wolframite-type scandium tantalate (P2/c), gap: G0W0; the Bethe-Salpeter equation (on r²SCAN's bands, from G0W0's gap); calculated excitation energy of the lowest bright exciton (using the G0W0 quasiparticle gap): 5.59 eV
InZn4Na3F12 (R3), gap: G0W0; the Bethe-Salpeter equation (on r²SCAN's bands, from G0W0's gap); calculated excitation energy of the lowest bright exciton (using the G0W0 quasiparticle gap): 5.65 eV